Calculated properties

r2SCAN predicts that Fr₂OsF₆ (space group P3̄m1, #164) has a net magnetic moment μ of 0.00 Bohr magnetons per atom.
r2SCAN gives EuUO4 (space group R-3m) a net magnetic moment μ of 1.17 Bohr magnetons per atom.
r2SCAN + SOC predicts that C₁₀H₆N₂O₆Re₂ (space group P2₁/m, #11) has a valence-band spin splitting of 0.00 meV, a coefficient α of the SOC-induced valence-band spin splitting of 0.00 eV Å, a SOC-induced conduction-band spin splitting of 0.00 meV and a spin-splitting parameter α of the conduction band of 0.00 eV Å.
r2SCAN+rVV10 gives K₃AgTe₄ (space group Immm, #71) an electric field gradient Vzz at Ag of 10.3 ×10²¹ V/m², an Ag-site field-gradient asymmetry parameter of 0.25, an electric field gradient Vzz at Te of 61.0 ×10²¹ V/m² and a Te-site field-gradient asymmetry parameter of 0.72.